Computed values

- orthorhombic ZrTiO3 (Ibca): r2SCAN+U E_form -3.29 eV/atom
- Y2FeS4 (R-3m): r2SCAN+rVV10 calculated density 3.81 g/cm³, energy relative to competing phases 177 meV/atom, cohesive energy (E_coh) 5.41 eV/atom
- tetragonal Cd5Mn2Fe8Ga6S28 (I-42m): DFT-r2SCAN (remark: the magnetic order is undecided) max. atomic moment 4.05 μB, magnetization 0.11 T, energy advantage of parallel spin alignment over the best alternative arrangement -463 meV per magnetic atom
- Sc2Be3C3 (P63/mmc): DFT-HSE06 calculated direct band gap 2.12 eV